Computed values

We ran HSE06+rVV10 on r2SCAN+rVV10 geometries on one Ta atom on a free-standing octahedral (1T) HfSe2 monolayer missing one Se atom from the upper face and a nearest Se atom from the lower face (remark: the same calculation in r2SCAN+rVV10 missed its lab check; the empty opening is metastable) and found that its E_ads at the most favorable site, referenced to the isolated atom, positive for binding is 5.87 eV, its ΔETS for atom permeation, referenced to the gas-phase atom is -4.41 eV, its energy relative to an adatom on the pristine sheet at its deepest site is -1.10 eV and its energy difference between the penetration transition state and an adatom on the pristine sheet, positive if the transition state is higher is 0.36 eV.